First-principles data

| formula | symmetry | case | functional | result | experiment |
|---|---|---|---|---|---|
| rhombohedral GeTe | - | +1.6% biaxial strain in the (11-20) plane | PET-OMat-S (machine-learned potential) | lowest optical phonon at the zone centre (negative if imaginary) 98.19 cm⁻¹ | - |
| InAl<sub>5</sub>N<sub>6</sub> | Cm | -1% uniaxial strain along [100] | PBEsol | longest distance from N to its first shell of neighbours 2.141 Å; mean transverse strain 0.271 % | - |
| InN | - | - | HSE06 | calculated smallest direct gap 0.545 eV | band gap 0.69 eV (wurtzite, 0 K) |
| ordered InAs<sub>0.6</sub>Sb<sub>0.4</sub> | I-4m2 | -2.4% biaxial strain in the (001) plane | PBEsol | energy relative to the unstrained cell 7.742 meV/atom; mean in-plane stress, positive in tension -1.719 GPa | - |
| In<sub>3</sub>Ga<sub>3</sub>As<sub>5</sub>Sb | Cm | +0.75% uniaxial strain along [010] | PBE | lattice constant a 14.12 Å; lattice constant b 4.299 Å; lattice constant c 12.08 Å; density 5.245 g/cm³; mean distance to the nearest neighbour 2.576 Å; shortest distance from Sb to its first shell of neighbours 2.670 Å | - |
| ordered NiGe<sub>0.5</sub>Si<sub>0.5</sub> | P2<sub>1</sub>/m | - | PBE | formation energy -0.39 eV/atom | - |
| La2RuAlO6 | R-3 | -1% uniaxial strain along [0001] | LDA (VWN) | density of states within about 0.2 eV of the Fermi level 0.475 states/eV per atom; spin polarisation near the Fermi level -75.59 %; largest spin moment on one atom 0.596 μB | - |
| ordered Mg<sub>0.5</sub>Cd<sub>0.5</sub>S<sub>0.5</sub>Se<sub>0.5</sub> | Pmm2 | - | LDA | volume 25.0 Å³/atom | - |